First-principles data

| Formula | System | Method | Remark | Minimum intermolecular Si–Si distance [Å] | Closest intermolecular Si···H contact [Å] | Minimum intermolecular H–H distance [Å] |
|---|---|---|---|---|---|---|
| SiH₄ crystal | molecular crystal, space group P212121, 4 formula units per primitive cell, hypothetical packing copied from the Ge analogue | rev-vdW-DF2 | the crystal has an imaginary mode | 4.10 | 3.27 | 2.63 |